Computed values

At the r2SCAN+SOC level, a neutral vacancy on the hafnium sublattice (V_Hf) (site 3 of 4) in ordered Hf₁.₅Ti₀.₅CN (C2/m) (supercell of 48 atoms) shows a N(E) within ~0.4 eV of EF of 0.226 states/eV per atom.
At the DFT-LDA level, a neutral Te vacancy (site 2 of 4) in TiMo3Te8 (Pmm2) (24-atom cell) shows a N(E) within ~0.4 eV of EF of 0.610 states/eV per atom.
According to DFT (PBEsol), a neutral Ga-on-In antisite (site 3 of 4) in In9GaSn2 (P4/mmm) (24-atom cell) has a N(E) within ~0.4 eV of EF of 0.485 states/eV per atom.
At the r2SCAN+SOC level, Au₃Cu (Pm3̄m) shows a N(E) within ~0.4 eV of EF of 0.296 states/eV per atom.
At the r2SCAN meta-GGA level, a neutral carbon interstitial (Cᵢ) in HfTi₂Ge₂ (P4/mbm) (supercell of 30 atoms) shows a N(E) within ~0.4 eV of EF of 0.585 states/eV per atom.
According to r2SCAN+D3(BJ)-ATM, a neutral Mg-on-V antisite (site 4 of 4) in MgV4O8 (Pm) (26-atom cell) has a N(E) within ~0.4 eV of EF of 0.314 states/eV per atom, a degree of spin polarisation around EF of 99.99 %, a cell spin magnetic moment of 9 μ_B and a maximum atom-resolved spin moment of 1.297 μ_B.
At the r2SCAN+SOC level, Ca2Pt3InGa4 (P-4m2) shows a N(E) within ~0.4 eV of EF of 0.426 states/eV per atom.
According to HISS, HfZrCoSi2 (C2/m) has a N(E) within ~0.4 eV of EF of 0.414 states/eV per atom.
According to DFT-LDA, antimony incorporated on the silicon sublattice (Sb_Si) in Ca₃Co₄Si₄ (I4̄2m) (site fraction 1/12) has a N(E) within ~0.4 eV of EF of 0.541 states/eV per atom.
At the r2SCAN meta-GGA level, Zr7Te (Fm-3m) shows a N(E) within ~0.4 eV of EF of 1.124 states/eV per atom.
According to N12-SX, a neutral arsenic self-interstitial (Asᵢ) in ordered Ca₄As₂.₅P₀.₅ (I4̄) (supercell of 28 atoms) has a N(E) within ~0.4 eV of EF of 0.142 states/eV per atom.
At the DFT (PBEsol) level, tungsten incorporated on the niobium sublattice (W_Nb) in NbAu (Cmme) (site fraction 1/16) shows a N(E) within ~0.4 eV of EF of 0.611 states/eV per atom.
According to DFT (PBEsol), a neutral Ni-on-Si antisite in BeNi2Si (P4/mmm) (32-atom cell) has a N(E) within ~0.4 eV of EF of 0.492 states/eV per atom.
At the DFT (PBEsol) level, Na substituting for Nb (site 1 of 2) in monoclinic Nb6C5 (C2/m) (1 in 18) shows a N(E) within ~0.4 eV of EF of 0.298 states/eV per atom.
According to r2SCAN+SOC, Y₇Pt₂Se₂ (Imm2) has a N(E) within ~0.4 eV of EF of 0.733 states/eV per atom.
At the DFT (PBEsol) level, Ba₂NiBiO₆ (Fm3̄m) (remark: doubtful) shows a N(E) within ~0.4 eV of EF of 0.631 states/eV per atom.